PBEsol+DMFT predicts that NbSn2Te3SSe2 in Cm has a long-time d-shell moment in the paramagnet (maximum over sites) of 0.152 μB, a largest instantaneous d-shell magnetic moment of 1.687 μB and a m*/m_band of 1.060.
DFT-PBEsol gives Ag4WO5 in I4/m a cell volume per atom of 13 Å3/atom.
vdW-DF2 predicts that Zr2MnIn in P4/mmm (remark: doubtful: differences from other cells or methods may come from unequal k-meshes, smearings or other settings) has a shear modulus (VRH average) of 34.99 GPa, a modulus of elasticity (Hill average) of 93.19 GPa and a C44 of 32.69 GPa.
MEAM (force field) gives CoV in Pm-3m (-0.5% uniaxial deformation along [110]) an E(ε) − E(0) of 0.203 meV/atom and a tension-positive uniaxial stress of -1.148 GPa.